Calculated properties

monoclinic MoCrSb4 in P2 / GGA-PBE / lattice constant a: 6.150 Å / b lattice parameter: 3.294 Å / c lattice constant: 7.006 Å / ρ: 7.430 g/cc / average nearest-neighbour interatomic distance: 2.728 Å / β angle of the conventional unit cell: 90.28 degrees
Cd2In3GaO8 in R-3m, +1.6% biaxial strain in the (0001) plane / GGA-PBE / lattice constant a: 6.629 Å / c lattice constant: 15.44 Å / ρ: 6.505 g/cc / average nearest-neighbour interatomic distance: 2.135 Å / shortest center-to-vertex distance in the O coordination polyhedron: 2.078 Å / longest center-to-vertex distance in the O coordination polyhedron: 2.258 Å